First-principles data

| compound | system | theory | remark | mean static electronic polarizability [Å³] |
|---|---|---|---|---|
| gaseous S(OH)(OtBu) | name: (tert-butoxo)(hydroxo)sulfur | ωB97M-V without VV10//ωB97X-D3(BJ) | not checked against measurements | 12.1 |
| gaseous Hf(OMe)4(thf) | name: tetramethoxo(tetrahydrofuran)hafnium | ωB97M-V without VV10//ωB97X-D3(BJ) | not checked against measurements | 23.7 |